First-principles data

tetragonal Pd$_{2}$Au (I4/mmm, tetragonal), cadmium on the gold site (Cd$_{\mathrm{Au}}$), 1 in 9
functional: r2SCAN
ΔE$_{sub}$: -1.05 eV

KAuCl2 (C2/m)
functional: HISS
theoretical band gap: 5.62 eV

triclinic Ti$_{3}$Au$_{3}$Zn$_{3}$AlGa$_{2}$ (P$\bar{1}$, triclinic)
functional: HSE06
DOS within ~0.4 eV of E$_{F}$: 0.446 states/eV per atom
highest Γ-point phonon frequency of the simulation cell: 336.9 cm⁻¹
E$_{mix}$ (ref. TiAuZnGa and TiAuZnAl, both Pmmm): 0.568 meV/atom

tetragonal La$_{2}$Y$_{4}$Sn$_{3}$O$_{2}$ (I4/mmm, tetragonal), neutral antisite yttrium on the tin sublattice (Y$_{\mathrm{Sn}}$) (8-fold site), 33-atom cell, from the pure elements
functional: r2SCAN
formation energy: 6.17 eV

rhombohedral TaS$_{2}$ (R$\bar{3}$m, rhombohedral), manganese on the tantalum site (Mn$_{\mathrm{Ta}}$), 1 in 8
functional: TM
remark: doubtful: it includes the strain energy of another functional's geometry
ΔE$_{sub}$: 1.71 eV

MgAgCu2 (I-4m2)
functional: MACE-MPA-0 (machine-learned potential)
C44: 50.19 GPa
polycrystalline Poisson's ratio ν (Hill average): 0.383

fluorite-type PtSn$_{2}$, vanadium on the platinum site, 1 in 8
functional: HSE06
DOS within ~0.4 eV of E$_{F}$: 0.245 states/eV per atom
spin polarisation of the electronic states near the Fermi level: 2.43 %
total spin moment m$_{s}$ of the cell: 2.525 μ_B
largest atomic spin magnetic moment: 2.472 μ_B

tetragonal HfTi$_{2}$In (P4/mmm, tetragonal), zinc on the indium site (Zn$_{\mathrm{In}}$), 1 in 8
functional: r2SCAN
unit-cell parameter a: 4.243 angstrom
cell parameter along the c axis: 4.204 angstrom
average distance from the dopant site to its 12 nearest neighbors: 2.947 angstrom
lattice volume change on a per-atom basis: -1.198 %

monoclinic Mg$_{3}$Y$_{3}$LuCo$_{2}$ (Pm, monoclinic)
functional: r2SCAN
ΔH$_{f}$: -0.10 eV atom⁻¹

InGaSeTe, bismuth on the selenium site (Bi$_{\mathrm{Se}}$) in a sheet, 1 in 9
functional: LDA
remark: doubtful
work function φ: 5.67 eV

rhombohedral IrPd$_{3}$Al$_{4}$ (R3, rhombohedral)
functional: MS-PBEl
DOS within ~0.4 eV of E$_{F}$: 0.383 states/eV per atom

rhombohedral PtAg$_{2}$Cu$_{4}$(11$\bar{2}$0) (R3m, rhombohedral), 6.8 Å film
functional: r2SCAN
theoretical band gap: 0.00 eV